Computed values

[DFT (LDA)] Si3Ge2Sn (Imm2): bulk modulus B0 = 78 GPa
[DFT (LDA)] Zr2AgSi (P4/mmm), lattice fixed to that of Zr2AgAl: density of electronic states g(E) within roughly 0.2 eV on either side of the Fermi level = 0.725 states/eV per atom, Fermi-surface average of vF = 3.930 10⁵ m/s
[MACE-MPA-0 (machine-learned potential)] Y2La2O (P4/mmm): volume = 26.4 Å³ per atom
[PET-OMAD-S (machine-learned potential)] LuAlO3 (R32): volume = 10.9 Å³ per atom
[DFT (LDA)] RbKNaF3 (Imm2) (remark: doubtful: it includes the strain energy of another functional's geometry): alloy formation enthalpy from the Immm parent compounds RbNa2F3 and RbK2F3 = 25.08 meV/atom
[r²SCAN+D3(BJ)+SOC] HgBe2SSe2 (P3m1): conduction-band effective mass = 0.18 m_e
[DFT-r2SCAN] ordered In0.2Ga0.4Al0.4Sb (R3m): reciprocal of the direction-averaged inverse hole effective mass = 0.111 m_e
[HISS] ScRhPt2 (P4/mmm): min. optical phonon freq. at Γ (imag. as negative) = 125.9 cm-1
[DFT-PBEsol] Ba2Sr2P2O (I4/mmm), (001) in-plane biaxial strain of +1% (remark: without LO-TO splitting): top zone-centre optical mode = 322 cm-1
[SevenNet-l3i5 (machine-learned potential)] AgHg2AlSe4 (I-42m): min. optical phonon freq. at Γ (imag. as negative) = 23.42 cm-1
[DFT-r2SCAN] Mg2BeTe3 (Cc): reciprocal of the direction-averaged inverse hole effective mass = 0.450 m_e
[DFT (LDA)] ordered AlP0.5As0.5 (R-3m): computed electronic band gap = 0.00 eV